With LAK on r²SCAN geometries, we obtain for a Zn atom (bonded to 4 O; 2.16 Å from the defect) at an O vacancy holding two H (charge 0; as two H on metals; the missing O was bonded to 1 In, 1 Ga and 1 Zn; nearest metals Ga at 1.8 Å, Zn at 2.2 Å, In at 2.3 Å, Zn at 2.8 Å and Ga at 3.6 Å) in a-InGaZnO4 (remark: such values missed their lab check; a learned potential made the glass; includes a lasting rearrangement of the glass; the sign means little, as η is near 1) a ⁶⁷Zn quadrupole coupling constant (C_Q) of -19.5 MHz.